Calculated properties

Sc<sub>2</sub>Pd<sub>2</sub>Bi (P4/mbm, tetragonal) by r²SCAN → width of hyperbolic range 0.12 eV, mean interband ε2 from 800 to 2500 nm 31
Dy<sub>3</sub>SbO<sub>3</sub> (C2/m, monoclinic) by r²SCAN → shear modulus 49.7 GPa, Young's modulus 130 GPa, Poisson ratio 0.30, density 8.47 g/cm³, hydrostatic bulk modulus 109 GPa, universal anisotropy index 0.12